{"formula": "TlAs4O6I", "sg": "P6/mmm", "xc": "r2SCAN+rVV10", "field gradient Vzz (Tl) [×10²¹ V/m²]": 4.08, "field gradient's asymmetry (Tl)": 0.00, "field gradient Vzz (As) [×10²¹ V/m²]": -24.1, "field gradient's asymmetry (As)": 0.00, "quadrupole coupling size (As) [MHz]": 181, "highest NQR line (As) [MHz]": 90.6}
{"formula": "Mg8Ca", "sg": "I4/mmm", "xc": "r²SCAN", "field gradient Vzz (Ca) [×10²¹ V/m²]": -0.41, "field gradient's asymmetry (Ca)": 0.00, "quadrupole coupling size (Ca) [MHz]": 0.401, "highest NQR line (Ca) [MHz]": 0.086}
{"formula": "Pd2AgLiF6", "sg": "R3", "xc": "r²SCAN", "field gradient Vzz (Li) [×10²¹ V/m²]": 0.071, "field gradient's asymmetry (Li)": 0.00, "quadrupole coupling size (Li) [MHz]": 0.069, "highest NQR line (Li) [MHz]": 0.034, "field gradient Vzz (Ag) [×10²¹ V/m²]": 6.63, "field gradient's asymmetry (Ag)": 0.00}
{"formula": "TiSb2", "sg": "Pnma", "xc": "r²SCAN", "field gradient Vzz (Ti) [×10²¹ V/m²]": -2.62, "field gradient's asymmetry (Ti)": 0.27, "quadrupole coupling size (Ti) [MHz]": 15.7, "highest NQR line (Ti) [MHz]": 3.33}
{"formula": "GdCoC2", "sg": "Amm2", "xc": "r²SCAN", "field gradient Vzz (Gd) [×10²¹ V/m²]": -6.26, "field gradient's asymmetry (Gd)": 0.60, "quadrupole coupling size (Gd) [MHz]": 192, "highest NQR line (Gd) [MHz]": 102, "field gradient Vzz (Co) [×10²¹ V/m²]": 9.16, "field gradient's asymmetry (Co)": 0.24}
{"formula": "GaKFr2Cl6", "sg": "Fm-3m", "xc": "r2SCAN+rVV10", "field gradient Vzz (Fr) [×10²¹ V/m²]": 0.00, "field gradient Vzz (K) [×10²¹ V/m²]": 0.00, "field gradient Vzz (Ga) [×10²¹ V/m²]": 0.00, "field gradient Vzz (Cl) [×10²¹ V/m²]": 12.6, "field gradient's asymmetry (Cl)": 0.00, "quadrupole coupling size (Cl) [MHz]": 24.8}
{"formula": "CuPdNiTi", "sg": "I-4m2", "xc": "r²SCAN", "field gradient Vzz (Ti) [×10²¹ V/m²]": -0.87, "field gradient's asymmetry (Ti)": 0.00, "quadrupole coupling size (Ti) [MHz]": 5.22, "highest NQR line (Ti) [MHz]": 1.12, "field gradient Vzz (Ni) [×10²¹ V/m²]": 1.42, "field gradient's asymmetry (Ni)": 0.00}
{"formula": "AlSr3N3", "sg": "P21/c", "xc": "r²SCAN", "field gradient Vzz (Al) [×10²¹ V/m²]": 1.84, "field gradient's asymmetry (Al)": 0.13, "quadrupole coupling size (Al) [MHz]": 6.52, "highest NQR line (Al) [MHz]": 1.95}